1. non-crystalline InGaZnO4, O atom (bonded to 2 In and 2 Ga; 3.44 Å from the defect) at an O vacancy holding one H (charge -1; as H on metal; the missing O was bonded to 3 In and 1 Zn; nearest metals Zn at 1.7 Å, In at 2.0 Å, In at 2.3 Å, In at 2.3 Å and Zn at 3.0 Å): LAK on r2SCAN geometries (remark: such values missed their lab check; a learned potential made the glass; it may ionize in a larger cell; metals trap two of the electrons, and in HSE06 such forms are almost never as stable as charge +1) quadrupole coupling C_Q of ¹⁷O 2.22 MHz